DFT results

Calculations on a Sn–Li defect pair (Sn_{Ga}–Li_{Ga}) in gallium nitride (charge 0, spin 1/2, about C1 symmetry, nucleus: N with 4 Ga at 1.95 Å, 2.99 Å from the atom with the most spin) with HSE06 hybrid DFT yield an isotropic part of the nitrogen-14 hyperfine tensor of 4.13 MHz, a dipolar hyperfine coupling T of ¹⁴N (A∥ = A_iso + 2T) of 2.64 MHz, a ¹⁴N nuclear quadrupole coupling constant of 0.18 MHz, a η of 0.45, a spin density integrated over the atom's Voronoi cell of 0.046 electrons and a site-projected net spin of s character (PAW sphere) of 0.002 electrons. With r²SCAN on HSE06 geometries, we obtain for a H–Mg defect pair (H_{i}–Mg_{B}) in hexagonal boron nitride (at the measured lattice, charge +1, spin 1/2, about C1 symmetry, nucleus: N with 2 B at 1.41 to 1.42 Å and 1 Mg at 1.96 Å, 2.69 Å from the atom with the most spin) (remark: in a test radical the isotropic part was over 25% off the all-electron value) an isotropic part of the nitrogen-14 hyperfine tensor of 33.1 MHz and a dipolar hyperfine coupling T of ¹⁴N (A∥ = A_iso + 2T) of 13.0 MHz. With DD-PBE0 on HSE06 geometries, we obtain for a vacancy–Sc defect pair (Va_{N}–Sc_{Al}) in aluminum nitride (charge 0, spin 1/2, about Cs symmetry, nucleus: N with 4 Al at 1.87 to 1.89 Å, 3.62 Å from the atom with the most spin, mean of 2 alike) an isotropic part of the nitrogen-14 hyperfine tensor of 19.9 MHz, a dipolar hyperfine coupling T of ¹⁴N (A∥ = A_iso + 2T) of 2.33 MHz, a ¹⁴N nuclear quadrupole coupling constant of -0.16 MHz and a spin density integrated over the atom's Voronoi cell of 0.053 electrons.